Computed values

1. a-SiBCN (8 at.% H, Si28B24N54C8H10 supercell), reaction B-C + HBr → B-Br + H-C of one molecule with one B-C bond, at one 1.61 Å bond picked for a low transition state and for a low product, with the attacked B bonded to 2 N and 1 C, and the leaving C to 4 B at angles of 109°, 111° and 118° to the bond: r2SCAN+rVV10 (remark: this method missed its lab check on reaction energies; the glass is a bond-switching model; this glass's gap and easiest reactions may be those of defects) reaction energy relative to the gas-phase molecule and the pristine glass (negative = exothermic) -1.42 eV
2. bond scission of adsorbed Ni(CO)2 that gives Ni(CO)* and CO* on the Al-terminated (10-11) surface of Ni2Al3: optB88-vdW//rev-vdW-DF2 (remark: this method puts whole depositions too far uphill) energy change of the surface reaction, each species adsorbed on its own 0.19 eV
3. Si2N2O (amorphous), reaction Si-N + H2S → Si-SH + H-N of one molecule with one Si-N bond, averaged over 3 representative bonds: rev-vdW-DF2 on r2SCAN+rVV10 geometries (remark: the same calculation in r2SCAN+rVV10 missed its lab check on reaction energies; a learned potential made the glass; many such bonds gave no path; at some sites the attacked bond doesn't fully break) reaction energy relative to the gas-phase molecule and the pristine glass (negative = exothermic) 2.62 eV
4. reaction HBr* → Br* + H* on Si/Ti-terminated C54-TiSi2(131) (axes a < b < c): r2SCAN+rVV10//rev-vdW-DF2 (remark: not checked against measurements) energy change of the surface reaction, each species adsorbed on its own -1.69 eV
5. CF(ads) → C(ads) + F(ads) on Ru(0001) covered with 5.9 I atoms nm⁻², cell cross-section 1.02 nm^2: RPBE//rev-vdW-DF2 (remark: not checked against measurements) energy change of the surface reaction, each species adsorbed on its own -0.06 eV
6. porous organosilicate glass (SiCOH) with two methyl groups to three Si (modelled as Si27C18O45H54), reaction Si-CH3 + HBr → Si-Br + CH4 of one molecule with one Si-CH3 bond, at one 1.84 Å bond picked for a low transition state, with the attacked Si bonded to 3 O and 1 C, and the leaving C to 3 H and 1 Si at angles of 111°, 111° and 112° to the bond: r2SCAN+rVV10 (remark: this method missed its lab check on reaction energies; the glass is a bond-switching model) final-state energy relative to the free reactant molecule and pristine glass (by-product in the gas phase, negative if exoergic) -1.04 eV
7. bare (110) facet of GaSb, etch step (*F)(*SbH)GaF2 → the surface without it + GaF3(g) (GaF3 leaving; once the site has reacted with 3 HF), 1.58 nm^2 surface supercell: rev-vdW-DF2//r2SCAN+rVV10 (remark: not checked against measurements) reaction energy with the separated products as the final state 1.45 eV
8. fluorinated α-Al2O3(0001), θ(F) = 10.2 nm⁻², ligand transfer F* + Al(CH3)3 → CH3* + AlF(CH3)2, which hands CH3 to a top Al atom (originally bonded to 2 O and 2 F; already with 2 CH3 in place of as many F), 1.37 nm^2 surface supercell: rev-vdW-DF2//r2SCAN+rVV10 (remark: not checked against measurements; a state may be metastable; the starting surface has a lower form) ΔE_rxn (separated reactants → separated products, lowest-energy surface configuration found) 1.07 eV
9. NH2* → NH* + H* step on an Rh(211) surface pre-dosed with 9.4 NH per nm², cell cross-section 1.07 nm^2: RPBE//rev-vdW-DF2 (remark: not checked against measurements) energy change of the surface reaction, each species adsorbed on its own 0.95 eV
10. otherwise unpassivated InP(110) surface, reaction H2(g) + Cl* → H* + HCl(g) (exchange with a surface group; the molecule's H atom bonds to the surface group's Cl atom, and the rest of the molecule stays on the surface) at a surface In atom, H bonded to a neighbouring P, A = 1.47 nm² per cell: HSE06-D3(BJ)//r2SCAN+rVV10 (remark: not checked against measurements) ΔE_rxn from the separated reactants to the separated products 1.22 eV
11. *CH3O → *CH3 + *O over Ir(100): optB88-vdW//rev-vdW-DF2 (remark: not checked against measurements) energy change of the surface reaction, each species adsorbed on its own -0.12 eV
12. reaction Al(CH3CH(CH2)CH3)2* → Al(CH3CH(CH2)CH3)* + CH3CH(CH2)CH3* on Al/Cu-terminated η2-CuAl(001) (axes b < c < a): RPBE//rev-vdW-DF2 (remark: this method puts whole depositions too far uphill) energy change of the surface reaction, each species adsorbed on its own -0.55 eV
13. breakdown of SiHOCH(CH3)2 already adsorbed on Si/Ti-terminated Ti5Si3(0001) into CH3CH(CH3)O* and SiH*: optB88-vdW//rev-vdW-DF2 (remark: not checked against measurements; the program warned about an electronic state) energy change of the surface reaction, each species adsorbed on its own -0.96 eV
14. bare Ge(100)-p(2×2), buckled-dimer reconstruction, reaction AlMe2* → AlMe* + Me* (further dissociation; following AlMe3 → AlMe2* + Me*; the grafted Al is bonded to two Ge of the surface), periodic surface cell, 1.28 nm²: rev-vdW-DF2//r2SCAN+rVV10 (remark: not checked against measurements) reaction energy (ΔE_rxn) -0.11 eV, ΔE_r to the product at the lowest-energy site found -0.38 eV
15. the reaction C6H6* → cyclo[CCHCHCHCHCH]* + H* on Pt(111): r2SCAN+rVV10//rev-vdW-DF2 (remark: not checked against measurements) energy change of the surface reaction, each species adsorbed on its own 0.77 eV
16. HCHO* → HCO* + H* on Mo(110) already carrying 3.6 × 10¹⁴ PF3/cm², cell cross-section 1.12 nm^2: r2SCAN+rVV10//rev-vdW-DF2 (remark: not checked against measurements) energy change of the surface reaction, each species adsorbed on its own -0.39 eV